Relaxed structures from a DFT study of Sc on Zr's site next to Ti on Zr's site in ZrO2 (P21/c)

They can include metastable forms, forms that only their symmetry keeps from distorting, and reference structures, such as a clean host or a free molecule. Many lattices were held, and may come from another functional. Learned potentials proposed many of the starting structures, and made any amorphous part.

A supercell with the defect (96 O, 1 Sc, 1 Ti and 46 Zr atoms, charge -1), relaxed in r2SCAN:
144
Lattice="-4.2917 -10.4497 -5.2508 4.2917 -10.4497 5.2508 -11.1685 5.2249 5.2802" pbc="T T T"
Zr -3.403 -10.233 -3.752
O -4.97 -9.107 -2.743
O -4.497 -11.792 -2.499
O -4.48 -6.569 -2.502
O -7.758 -9.522 -1.85
O -2.619 -14.781 -1.823
O -2.625 -9.555 -1.834
O -2.625 -4.336 -1.827
Zr -6.061 -10.665 -1.517
Zr -6.046 -5.436 -1.512
Zr -3.825 -13.282 -1.102
Zr -8.967 -8.054 -1.094
Zr -3.81 -8.056 -1.098
O -2.178 -17.415 -0.816
O -7.264 -12.152 -0.783
O -2.108 -12.165 -0.798
O -12.408 -6.944 -0.775
O -7.255 -6.93 -0.778
O -2.097 -6.948 -0.788
O -0.235 -19.618 -0.107
O -5.391 -14.392 -0.114
O -0.242 -14.405 -0.127
O -10.538 -9.179 -0.112
O -5.392 -9.175 -0.112
O -0.232 -9.176 -0.133
O -10.536 -3.953 -0.104
O -0.242 -3.962 -0.122
O -5.379 -3.946 -0.108
O -4.919 -11.719 0.129
O -10.069 -6.498 0.141
O -4.908 -6.493 0.133
O -3.048 -13.96 0.797
O -8.197 -8.743 0.803
O -3.053 -8.736 0.805
O -13.349 -3.519 0.816
O -8.196 -3.512 0.812
O -3.044 -3.51 0.811
Zr -1.343 -18.082 1.093
Zr -6.493 -12.847 1.118
Zr -1.338 -12.84 1.109
Zr -11.653 -7.622 1.123
Zr -6.484 -7.616 1.116
Zr -1.316 -7.642 1.135
Zr -11.647 -2.391 1.121
Zr -6.482 -2.389 1.111
Zr -1.33 -2.376 1.086
Zr -4.243 -15.459 1.526
Zr 0.897 -15.455 1.52
Zr -9.406 -10.233 1.541
Zr -4.249 -10.231 1.534
Zr 0.899 -10.22 1.528
Zr -9.403 -5.004 1.538
Zr -4.225 -5.005 1.542
Zr 0.907 -5.016 1.526
Zr -4.243 0.237 1.501
O -2.526 -16.57 1.836
O -2.544 -11.355 1.838
O -2.499 -6.126 1.845
O -7.696 -0.903 1.847
O -2.537 -0.88 1.833
O -7.692 -11.347 1.85
O -12.841 -6.123 1.851
O -7.692 -6.131 1.852
O -5.813 -14.333 2.518
O -0.667 -14.334 2.504
O -0.7 -9.151 2.48
O -10.983 -9.116 2.528
O -5.825 -9.109 2.522
O -10.972 -3.884 2.523
O -5.81 -3.888 2.518
O -0.657 -3.905 2.509
O -5.815 1.337 2.492
O -0.194 -11.793 2.749
O -5.339 -17.017 2.765
O -10.501 -11.785 2.775
O -5.354 -11.79 2.762
O -0.154 -6.664 2.811
O -10.503 -6.569 2.768
O -5.347 -6.569 2.759
O -10.507 -1.339 2.774
O -5.345 -1.341 2.752
O -8.622 -14.774 3.443
O -3.471 -14.774 3.437
O -3.483 -9.551 3.431
O -8.633 -9.54 3.44
O -8.629 -4.322 3.436
O -3.463 -4.338 3.44
O -8.635 0.91 3.435
O 1.6 -9.445 3.45
Zr -6.917 -15.898 3.744
Zr -1.743 -10.637 3.731
Zr -6.918 -5.447 3.748
Zr -6.924 -0.22 3.737
Zr -12.093 -10.682 3.754
Zr -6.926 -10.669 3.754
Zr -1.722 -5.482 3.751
Zr -12.08 -5.445 3.75
Zr -12.078 -0.225 3.765
Zr -9.853 -13.304 4.169
Zr -4.667 -13.275 4.161
Zr 0.503 -13.263 4.155
Zr -9.838 -8.056 4.176
Zr -4.684 -8.061 4.169
Ti 0.576 -8.106 4.164
Zr -9.83 -2.831 4.17
Zr -4.67 -2.844 4.158
Zr -9.859 2.417 4.166
O -8.133 -12.156 4.481
O -2.962 -12.154 4.468
O 2.183 -12.157 4.475
O -8.131 -6.926 4.49
O -2.976 -6.933 4.469
O -8.119 -1.71 4.475
O -1.03 -9.126 5.083
O -6.251 -3.956 5.146
O -6.256 -9.176 5.157
O -10.973 -11.719 5.389
O -5.781 -11.719 5.392
O -0.631 -11.697 5.376
O -10.941 -6.49 5.399
O -5.785 -6.496 5.388
O -0.626 -6.473 5.394
O -10.929 -1.278 5.417
O -5.777 -1.272 5.389
O -10.905 3.934 5.416
O -3.891 -8.749 6.049
O 1.22 -8.701 5.995
O -9.077 -8.729 6.081
O -9.061 -3.509 6.068
O -3.912 -3.51 6.064
O -9.067 1.701 6.073
Zr -2.17 -7.608 6.344
Zr -7.371 -7.582 6.408
Zr -7.343 -2.4 6.382
Zr -5.113 -10.215 6.795
Zr -5.122 -5.016 6.807
O -8.559 -11.351 7.107
O -8.579 -6.108 7.128
O -3.387 -6.125 7.097
O -8.541 -0.897 7.108
O -6.695 -9.105 7.783
O -6.669 -3.867 7.775
O -6.197 -6.566 8.007
Sc -7.793 -5.427 9
